With PBEsol, we obtain for scandium oxide fluoride (ScOF) (Pnma) a lattice constant a of 7.222 Å, a lattice constant b of 3.405 Å, a lattice constant c of 5.392 Å, a density of 4.005 g/cm³ and a mean distance to the nearest neighbour of 2.109 Å.

Calculations on MoCo2 (Cmcm) (10 GPa) with r2SCAN yield a lowest optical phonon at the zone centre (negative if imaginary) of 130.0 cm⁻¹.

With LDA, we obtain for WAl2Cu (P4/mmm) (remark: doubtful) a mean Fermi velocity of 6.042 10⁵ m/s.

With MACE-MPA-0+D3(BJ) (machine-learned potential), we obtain for InIBr2 (Cm) a volume of 34.8 Å³/atom.

With PBEsol, we obtain for BaSrCa4P4 (C2/m) a mean electronic relative permittivity of 6.988 and a long-wavelength refractive index (mean over directions) of 2.644.

Calculations on H3BOF4 (P-1) (at 6 GPa) with r2SCAN+D3(BJ) (remark: without LO-TO splitting) yield a highest zone-center phonon frequency of 3305 cm-1.

Calculations on CoHgC4N4Se3S (P1) (with the lattice vectors of CdHgC4N4Se3S) with MACE-MPA-0 (machine-learned potential) (remark: without LO-TO splitting) yield a highest zone-center phonon frequency of 2140 cm-1.

With LDA, we obtain for SrPtWO6 (P312) a volume of 13.5 Å³/atom.

With LDA, we obtain for Zr3Ag2AuAl3 (P-62m) a density of states within about 0.2 eV of the Fermi level of 0.603 states/eV per atom.

Calculations on LaHf2Cu3In6 (C2/m) with PBEsol yield a density of states within about 0.4 eV of the Fermi level of 0.478 states/eV per atom, a shear modulus (Hill average) of 44.61 GPa, a Young's modulus (Hill average) of 114.5 GPa, a Poisson's ratio (Hill average) of 0.283, a longitudinal speed of sound in a polycrystal of 3.956 km/s and a transverse speed of sound in a polycrystal of 2.176 km/s.

Calculations on SrCa2Si (P4/mmm) with LDA yield a lowest optical phonon at the zone centre (negative if imaginary) of 67.32 cm⁻¹.

Calculations on thortveitite-type scandium digermanate ((100) in-plane biaxial strain of +1.5%) with MACE-MPA-0 (machine-learned potential) yield a volume of 13.0 Å³/atom.

With G0W0+BSE, we obtain for SrMg2TeO6 (R-3) a binding energy of the lowest direct exciton of 1.557 eV, an energy of the lowest bright exciton of 5.621 eV and a refractive index at 589 nm with excitons of 1.768.

Calculations on SrCaMgS3 (C2/c) with PBEsol yield a formation energy of -1.91 eV/atom.

With PBEsol, we obtain for SrCu2S2 (I4/mmm) a hole mass (harmonic mean over directions) of 1.259 m_e, a shear modulus (Hill average) of 30.83 GPa, a Young's modulus (Hill average) of 82.01 GPa, an elastic constant C11 of 155.6 GPa and an elastic constant C12 of 32.30 GPa.

With LDA, we obtain for CoSi2 (I4/mcm) (at 6 GPa) a lowest optical phonon at the zone centre (negative if imaginary) of 184.1 cm⁻¹.